Computed values

With optB88-vdW//rev-vdW-DF2, we obtain for the reaction MoO(N(CH3)2)* → MoO* + N(CH3)2* on Mo(111) (remark: this method puts whole depositions too far uphill) a reaction energy at infinite separation of the adsorbed species of 0.32 eV.
With rev-vdW-DF2//r²SCAN+rVV10, we obtain for the reaction Ru(EtCp)2 → C14H17Ru* + H* (by C-H scission; Ru(EtCp)2 = bis(ethylcyclopentadienyl)ruthenium) at a full inhibitor layer of 1,2-ethanedithiol (bound by ethanedithiol → C2H5S2* + ½ H2; 3.2 per nm²) on clean (0001) surface of ruthenium (lateral cell area: 1.57 nm²) (remark: not checked against measurements; other bonds change too; the inhibitors move aside, over an unknown barrier) a ΔE_rxn (separated reactants → adsorbed products) of 0.24 eV.